formula & space group & case & method & remark & result \\
\hline
Au2Cu3InSn6 & R-3 & (11-20) surface, 7.5 Å film & r²SCAN & - & density of states within about 0.2 eV of the Fermi energy 0.418 states/eV per atom \\
ordered CuAl$_{0.75}$Ga$_{0.25}$Se$_{0.5}$Te$_{1.5}$ & P1, triclinic & - & MACE-MPA-0 (machine-learned potential) & - & polycrystalline shear wave velocity 2.009 km s⁻¹; Θ$_{D}$ (elastic) 223.4 K \\
Ir$_{3}$Ni$_{7}$ & C2/m, monoclinic & - & r²SCAN & - & atomic volume 12 A^3/atom \\
CaYAgAl & F-43m, cubic & neutral Al-on-Ag antisite (AlAg), pure-element reservoirs, 32-atom supercell & r2SCAN+SOC & doubtful: it includes the strain energy of another functional's geometry & formation energy -0.2 eV \\
ordered Sn$_{0.5}$Si$_{0.5}$O$_{2}$ & Cc, monoclinic & - & r²SCAN & - & average distance from Sn to its 4 nearest neighbors 1.933 Å \\
Mg$_{5}$Y$_{3}$ & Cmmm, orthorhombic & Zn dopant on a Mg site (ZnMg) (site 3 of 3), sublattice concentration 1/20 & r²SCAN & - & cell parameter a 7.651 Å; unit cell dimension b 10.53 Å; c 5.193 Å; mean dopant–neighbour distance over the 14 closest atoms 3.424 Å; per-atom volume change ΔV/V$_{0}$ -1.343 % \\
FeNb$_{2}$Te$_{6}$ & C2/m, monoclinic & - & rVV10 & - & atomic volume 28 A^3/atom \\
ordered MoP$_{1.5}$As$_{0.5}$ & Cm, monoclinic & (010) surface plane, 6.3 Å thin film & r²SCAN & - & density of states within about 0.2 eV of the Fermi energy 0.772 states/eV per atom \\